{"compound": "orthorhombic FeSr4O5", "space_group": "Pmmm", "method": "r2SCAN", "net magnetic moment [μB/atom]": 0.00}
{"compound": "rhombohedral Sr8Ag2Se9", "space_group": "R-3m", "method": "PBE", "net magnetic moment [μB/atom]": 0.00}